Simulation summary

Ba2Zn3 (Cmcm) was studied in r2SCAN meta-GGA, where its 5d-projected local density of states at the Fermi level per eV per barium atom equals 1.15 and its 3d-projected local density of states at the Fermi level per eV per zinc atom equals 0.005.